Simulation summary

| compound | case | method | remark | result |
|---|---|---|---|---|
| InGaZnO4 (amorphous, quench rate = 270 K/ps) | Ga atom (neighbours O at 1.86, 1.89, 1.89 and 1.92 Å; H at 1.80 Å; nearest metal Zn at 2.97 Å; 1.8 Å from the defect) at interstitial H (charge -1; as H on metal; nearest metals Ga at 1.8 Å, Zn at 1.8 Å, Zn at 2.0 Å, Ga at 2.7 Å and In at 3.5 Å) | r2SCAN ΔSCF | not checked against measurements; a learned potential made the glass; usually not the lowest form at this charge; without the cell's charged background, about 0.2 eV higher per unit of positive charge | core-level Ga 2p binding-energy shift (relative to its element's mean in the defect-free film) -0.29 eV |
| amorphous multicomponent oxide with In, Ga and Zn cations in a mole ratio of 2:1:1 | Ga atom (neighbours O at 1.83, 1.86 and 1.95 Å; H at 1.57 Å; nearest metal In at 3.02 Å; 1.57 Å from the defect) at interstitial H (charge -1; as H on metal; nearest metals Ga at 1.6 Å, Zn at 2.4 Å, In at 2.7 Å, In at 3.3 Å and In at 3.3 Å) | LAK ΔSCF on r2SCAN geometries | not checked against measurements; a learned potential made the glass; usually not the lowest form at this charge; without the cell's charged background, about 0.2 eV higher per unit of positive charge | core-level Ga 2p binding-energy shift (relative to its element's mean in the defect-free film) -0.12 eV |
| amorphous gallium zinc oxide with an atomic Ga:Zn ratio of 1:1 | Ga atom (neighbours O at 1.80, 1.82, 1.83 and 1.88 Å; nearest metal Ga at 2.90 Å; 2.25 Å from the defect) at interstitial H (charge +1; as a hydroxyl; nearest metals Ga at 2.2 Å, Zn at 2.4 Å, Zn at 2.5 Å, Zn at 2.6 Å and Ga at 2.7 Å) | r2SCAN ΔSCF | not checked against measurements; a learned potential made the glass; without the cell's charged background, about 0.2 eV higher per unit of positive charge | core-level Ga 2p binding-energy shift (relative to its element's mean in the defect-free film) 0.73 eV |
| monoclinic gallium oxide | C_O-F_O, charge -1, on the O site with 4 Ga at 1.87 to 2.07 Å and the O site with 3 Ga at 1.84 to 1.94 Å, atom: Ga with 1 C at 1.93 Å, 4 O at 1.96 to 2.08 Å and 1 F at 2.36 Å, 1.9 Å from the defect | PBEsol ΔSCF on r2SCAN geometries | such values missed their lab check, which had only other elements | core-level Ga 2p binding-energy shift (relative to the same site in the perfect crystal) -0.88 eV; core-level Ga 2p binding-energy shift (relative to the mean over Ga's sites in the perfect crystal) -0.95 eV |
| amorphous Ga-Zn oxide (Ga:Zn = 2:1) | Ga atom (with a share of the trapped electrons; neighbours O at 1.84, 1.93 and 1.99 Å; nearest metal Ga at 2.61 Å; 1.45 Å from the defect) at an O vacancy (charge 0; the missing O was bonded to 3 Ga; nearest metals Ga at 1.4 Å, Ga at 1.6 Å, Ga at 2.3 Å, Ga at 3.4 Å and Zn at 3.4 Å) | LAK ΔSCF on r2SCAN geometries | not checked against measurements; a learned potential made the glass | core-level Ga 2p binding-energy shift (relative to its element's mean in the defect-free film) -0.32 eV |
| gallium nitride (GaN) | F_i, charge -1, atom: Ga with 4 N at 1.97 to 2.02 Å and 1 F at 1.98 Å, 2.0 Å from the defect | HSE06 ΔSCF on r2SCAN geometries | such values missed their lab check, which had only other elements | core-level Ga 2p binding-energy shift (relative to the perfect crystal) -0.51 eV |
| amorphous multicomponent oxide with In, Ga and Zn cations in a mole ratio of 1:3:2 | Ga atom (with a share of the trapped electrons; neighbours O at 1.85, 1.87 and 1.90 Å; nearest metal In at 2.57 Å; 3.33 Å from the defect) at interstitial H (charge -1; as a hydroxyl; nearest metals Ga at 2.4 Å, Ga at 2.5 Å, Zn at 2.6 Å, Zn at 2.7 Å and In at 2.8 Å) | r2SCAN ΔSCF | not checked against measurements; a learned potential made the glass; metals trap two of the electrons, and in HSE06 such forms are almost never as stable as charge +1; without the cell's charged background, about 0.2 eV higher per unit of positive charge | core-level Ga 2p binding-energy shift (relative to its element's mean in the defect-free film) -0.30 eV |
| amorphous In-Ga-Zn oxide (In:Ga:Zn = 1:3:6) | Ga atom (with a share of the trapped electrons; neighbours O at 1.84, 1.87 and 1.93 Å; nearest metal Ga at 2.37 Å; 5.21 Å from the defect) at an O vacancy holding one H (charge -1; as H on metal; the missing O was bonded to 1 Ga and 3 Zn; nearest metals Ga at 1.8 Å, Zn at 1.9 Å, Zn at 2.2 Å, Zn at 2.6 Å and Zn at 3.3 Å) | LAK ΔSCF on r2SCAN geometries | not checked against measurements; a learned potential made the glass; metals trap two of the electrons, and in HSE06 such forms are almost never as stable as charge +1; without the cell's charged background, about 0.2 eV higher per unit of positive charge | core-level Ga 2p binding-energy shift (relative to its element's mean in the defect-free film) -0.58 eV |
| amorphous In-Ga-Zn oxide (In:Ga:Zn = 3:1:2) | Ga atom (neighbours O at 1.82, 1.87, 1.90, 2.01 and 2.12 Å; nearest metal Zn at 2.84 Å), defect-free, quenched sample 1 | r2SCAN ΔSCF | not checked against measurements; a learned potential made the glass | core-level Ga 2p binding-energy shift (relative to its element's mean in the defect-free film) 0.03 eV |